Simulation summary

r2SCAN with HSE06 band edges gives a Sn-on-Ca antisite defect (SnCa) in CaSnF6 (R-3, no. 148) (remark: further charges may be stable) a (2+/0) transition level above the valence band of 4.43 eV and a (2+/0) transition level below the conduction band of 3.72 eV.